## solid C15H30N3O6Sb (SMILES CCN(CC)C(=O)[O][Sb]([O]C(=O)N(CC)CC)[O]C(=O)N(CC)CC), molecular solid, space group: R-3, formula units per primitive cell: 2
rev-vdW-DF2 results
remark: this method missed its lab check on differences between like compounds; probably too high, as the crystal has no thermal expansion or disorder
subl. entropy (298 K, 1 bar): 328 J/(mol K)